r2SCAN+U run on Ti5La4Si4O22 (space group C2/m) finished: slope of Eg versus pressure = -19.3 meV/GPa, theoretical derivative of the band gap with respect to ln V = 3.00 eV, theoretical rate of change of the minimum vertical gap with the natural logarithm of volume = 3.09 eV, log-log slope of magnetic moment versus volume = 0.43, hydrostatic bulk modulus = 155 GPa
r2SCAN+rVV10 run on TlGeI3 (space group Pnma) finished: slope of Eg versus pressure = -88.4 meV/GPa, theoretical derivative of the band gap with respect to ln V = 1.89 eV, theoretical rate of change of the minimum vertical gap with the natural logarithm of volume = 1.62 eV, hydrostatic bulk modulus = 21.4 GPa